DFT results

Within r2SCAN meta-GGA, Sc2Ni2Si (Immm) is found to have a bulk resistivity times mean free path along the axis where the product is largest of 24.9 ×10⁻¹⁶ Ω m².